* α-lithium aluminate (space group R-3m), -1.2% biaxial strain in the (0001) plane: DFT (PBEsol) lattice constant a 2.770 Å, lattice constant c 14.23 Å, density 3.474 g/cm³, mean distance to the nearest neighbour 1.948 Å, shortest distance from O to its first shell of neighbours 1.902 Å, longest distance from O to its first shell of neighbours 2.087 Å [lab value: unstrained LiAlO2 (α, R-3m): a = 2.799, c = 14.18 Å, density = 3.41 g/cm³]
* VSn2S6 (space group P-3m1), +1.5% uniaxial strain along [0001]: rev-vdW-DF2 lattice constant a 3.562 Å, lattice constant c 17.52 Å, density 4.147 g/cm³, mean distance to the nearest neighbour 2.519 Å, shortest distance from Sn to its first shell of neighbours 2.562 Å, longest distance from Sn to its first shell of neighbours 2.562 Å
* Ga3AlP2As2 (space group Pm): DFT (PBE) lattice constant a 5.613 Å, lattice constant b 3.976 Å, lattice constant c 7.960 Å, density 4.186 g/cm³, mean distance to the nearest neighbour 2.405 Å, β of the conventional cell 90.03 °
* Pt2NiCd (space group C2/m): DFT-LDA lattice constant a 9.057 Å, lattice constant b 2.770 Å, lattice constant c 4.715 Å, density 16.12 g/cm³, mean distance to the nearest neighbour 2.656 Å, β of the conventional cell 102.2 °
* AgCrSeTe (space group R3m), +1.5% biaxial strain in the (0001) plane: DFT (PBEsol) lattice constant a 3.877 Å, lattice constant c 21.02 Å, density 6.672 g/cm³, mean distance to the nearest neighbour 2.626 Å, shortest distance from Ag to its first shell of neighbours 2.653 Å, longest distance from Ag to its first shell of neighbours 2.899 Å
* NaCrSi3O8 (space group Pc): PBE+U lattice constant a 8.206 Å, lattice constant b 4.995 Å, lattice constant c 11.66 Å, β of the conventional cell 131.8 °
* ZrSi2N4 (space group R3m): DFT (PBEsol) lattice constant a 5.725 Å, density 4.655 g/cm³, mean distance to the nearest neighbour 1.858 Å, longest distance from N to its first shell of neighbours 2.147 Å
* TiPt3Si4 (space group Pm), +3% biaxial strain in the (001) plane: DFT (PBE) lattice constant a 5.754 Å, lattice constant b 3.681 Å, lattice constant c 6.032 Å, density 9.689 g/cm³, mean distance to the nearest neighbour 2.472 Å, shortest distance from Pt to its first shell of neighbours 2.429 Å
* LiMg7 (space group P-6m2): DFT (PBEsol) lattice constant a 3.168 Å, lattice constant c 20.30 Å, density 1.666 g/cm³, mean distance to the nearest neighbour 3.113 Å
* LaCo2Zn (space group P6_3/mmc): DFT (PBE) lattice constant a 5.198 Å, lattice constant c 16.95 Å
* Sc6BiSb (space group P-6m2): DFT (PBE) lattice constant a 6.454 Å, lattice constant c 5.118 Å, density 5.402 g/cm³, mean distance to the nearest neighbour 3.163 Å
* Pb3Se2Te (space group C2/m), +1% biaxial strain in the (001) plane: DFT-LDA lattice constant a 19.18 Å, lattice constant b 4.396 Å, lattice constant c 8.643 Å, density 8.522 g/cm³, mean distance to the nearest neighbour 3.046 Å, shortest distance from Te to its first shell of neighbours 3.156 Å